When Cu2In3 in P-3m1 is calculated with PET-OMat-S (machine-learned potential), the C44 is 11.99 GPa, the Poisson's ratio (Hill) is 0.452, the longitudinal sound velocity vl (polycrystalline) is 2.938 km s⁻¹, the transverse sound velocity vt of the polycrystalline aggregate is 0.870 km s⁻¹ and the elastic-constant Debye temperature TD is 108.6 K.
We ran PET-OMat-S (machine-learned potential) on Ta4Ni3 in P6/mmm and found that its C44 is 75.03 GPa, its Poisson's ratio (Hill) is 0.300, its longitudinal sound velocity vl (polycrystalline) is 4.713 km s⁻¹, its transverse sound velocity vt of the polycrystalline aggregate is 2.520 km s⁻¹ and its elastic-constant Debye temperature TD is 341.5 K.